Calculated properties

orthorhombic titanium zinc germanide (Ti2ZnGe3) [Amm2], (010) facet, d_slab = 3.7 Å
functional: hybrid DFT (HSE06)
remark: doubtful: it includes the strain energy of another functional's geometry
surface energy per unit area: 1.63 J/m²

rhombohedral scandium indium carbide (Sc3InC) [R-3m], C-site B (B_{C}), 1 in every 7 substituted
functional: DFT (r2SCAN)
substitution energy: 1.85 eV

orthorhombic calcium copper zinc silicide (Ca2CuZn4Si3) [C222]
functional: DFT (PBEsol)
electronic DOS in a window of about ±0.4 eV centered on the Fermi energy: 0.267 states/eV per atom

CaGeP2O8 [C2/c], neutral Ca vacancy, 48-atom cell
functional: SOGGA11
remark: doubtful: the moment doesn't fit the electron count, so bands are partly filled on this k-mesh
calculated largest spacing between adjacent energy levels near the Fermi level: 4.954 eV
calculated occupied-unoccupied gap: 0.000 eV